DFT results

## HfSiO4 (I41/amd), P on Si's site next to Y on Hf's site, charge -1, spin 1/2, about C1 symmetry, nucleus: O with 1 P at 1.68 Å and 2 Hf at 2.11 to 2.18 Å, 1.68 Å from the atom with the most spin
HSE results
remark: this charge is never the stable one
¹⁷O HFC principal value Aii (lowest in magnitude): -111 MHz
oxygen-17 hyperfine interaction tensor eigenvalue with the middle absolute value: -113 MHz
principal component of A(¹⁷O) with the largest absolute value: -191 MHz
core-polarization contribution to the ¹⁷O isotropic hyperfine coupling constant: 19.6 MHz

## Ge(111), with one H on each top Ge atom, etch step (*Ge)GeHCl2 + HF(g) + H2O(g) → *GeH + GeHCl2F(g) + H2O(g) (HF breaking the last Ge-Ge back bond, with H2O as the proton's relay), 1.25 nm² cell
transition-state theory on HSE06-D3(BJ)//r2SCAN+rVV10 with a ωB97M-V cluster correction results
remark: r2SCAN+rVV10 missed its lab check on barriers; a lower path may exist
log₁₀[k(25 °C)/s⁻¹] for reaction from the adsorbed complex: -23.6
log₁₀[k(250 °C)/s⁻¹] for reaction from the adsorbed complex: -8.7
log₁₀[k(600 °C)/s⁻¹] for reaction from the adsorbed complex: -0.8

## F/Si(100)-(2×1) (1 ML, one F per dimer atom), N atom (bonded to 2 C and Sn; one of 3 alike) of intact adsorbed Sn(NMe2)4, adsorption density 0.85 nm⁻²
PBEsol ΔSCF on r2SCAN+rVV10 geometries results
remark: not checked against measurements; at best metastable, as a reacted form is lower
N 1s BE shift vs. N bonded to 2 C and Sn in Sn(NMe2)4(g): 1.01 eV

## orthorhombic PbZrO3, Au_Pb defect, 4h Wyckoff site, 8 O neighbours, mean distance 2.73 Å
r²SCAN results
nearest-neighbor Au-Zr distance (charge state -3): 2.98 Å
distance of the Au atom from the lattice site, charge -3: 0.91 Å